Calculated properties

According to v2-sregTM, Mg2 Pd3 Pt1(1 0 0) surface (Cmmm) (thickness t = 6.0 Å) has a work function φ of 4.6 eV.